Computed values

r2SCAN+rVV10 run on Ba-doped SrTiO3 perovskite (3 Ba replacing Sr per 4 f.u.), lowest arrangement found, (110) film at 0% biaxial strain, space group Pm (remark: not checked against measurements; for one orientation of the dopants) finished: strain energy E_strain relative to the zero-stress cell = -0.2 meV per formula unit, mean biaxial stress (negative if compressive) = 0.2 GPa
scalar-relativistic MP2 run on free pair of neutral tellurium and hafnium atoms, lowest electronic state found, relative to the separate atoms (remark: not checked against measurements; lacks spin-orbit coupling, which matters here) finished: interatomic potential at 1.8 Å = 7.496 eV, interatomic potential at 2 Å = -0.177 eV, interatomic potential at 2.2 Å = -3.475 eV, interatomic potential at 2.4 Å = -4.501 eV